Simulation summary

Within r2SCAN, a TiRuFeGe(110) slab (F-43m, #216) (t_film = 4.2 Å) (remark: doubtful) is found to have a surface energy γ of 2.02 J/m². Sr2ZnSb2 (Ibam, #72) was studied in optB88-vdW, where its computed E_LUMO − E_HOMO equals 0.000 eV. Within r2SCAN+SOC, a neutral missing La atom (VLa) (8-fold site) in La3Ir3Ga2 (P21/m, #11) (32-atom supercell, referenced to the pure elements) (remark: doubtful: it includes the strain energy of another functional's geometry) is found to have a ΔEf of 3.35 eV. Within r2SCAN+rVV10, the (110) surface of PbPo (Fm-3m) (11.6 Å film) is found to have a surface energy γ of 0.51 J/m². Within LDA, a neutral missing Pb atom (VPb) (next to 2 Se and 4 Te) in Pb7S2Se2Te3 (P-1, #2) (28-atom supercell, referenced to the pure elements) (remark: doubtful: it includes the strain energy of another functional's geometry) is found to have a ΔEf of 2.42 eV. Within HSE06, a (100)-oriented slab of Pt4In (≈9-Å-thick layer, film plane {310} in the underlying cubic frame) is found to have a DOS near EF (about ±0.2 eV) of 0.453 states/eV per atom. Sb3AsAg4Se8 (R-3m, #166) was studied in r2SCAN+D3(BJ), where its V/N equals 22.8 Å^3/atom. a PtAgCu5Al(11-20) slab (R3m, #160) (t_film = 10.4 Å) was studied in r2SCAN, where its mean nearest-neighbour distance equals 2.492 Å, its distance between the top and bottom atomic planes of the slab equals 8.711 Å and its min. internuclear distance equals 2.398 Å.